extra H atom at an interstitial site near the amorphous HfO₂/amorphous In₂O₃ interface, depth of 0.9 Å in amorphous HfO₂ from interface 2, 1 O neighbor(s) in charge state +1, 2 In neighbor(s) in charge state -1 | r²SCAN (remark: one site in one model; shallow levels aren't counted) | stable charge state q for any EF in the a-In₂O₃ gap: 1 e